Calculated properties

Compound & Case & Method & Remark & Quadrupole coupling C_Q of ¹⁷O [MHz] & Field-gradient asymmetry η \\
\hline
InGaZnO4 (amorphous, low density, 5.53 g/cm³) & O atom (bonded to 2 Ga and 1 Zn; 2.57 Å from the defect) at interstitial H (charge -1; as H on metal; nearest metals Zn at 1.6 Å, Ga at 2.0 Å, Zn at 3.0 Å, Zn at 3.1 Å and In at 3.2 Å) & r2SCAN & such values missed their lab check; a learned potential made the glass; usually not the lowest form at this charge & 5.65 & 0.56 \\